{"compound": "ferroelectric orthorhombic hafnia", "system": "N_O-Zr_Hf, net charge +1, oxygen site of coordination number 3, defect symmetry C1", "method": "PBEsol at r2SCAN's lattice", "remark": "the structure may be metastable in r2SCAN", "bond length N-O (at the defect) [Å]": 1.516}